First-principles data

PBEsol on HSE06 geometries predicts that the Ge-Sc pair (Ge_{Zr}–Sc_{Zr}) in monoclinic O2Zr (charge 0, spin 1/2, about C1 symmetry, nucleus: Zr with 7 O at 2.04 to 2.33 Å, 2.17 Å from the atom with the most spin) (remark: a lower, rearranged state exists) has a ⁹¹Zr quadrupole coupling constant C_Q of -36.2 MHz and a N↑ − N↓ in the atom's Voronoi cell of -0.012 electrons.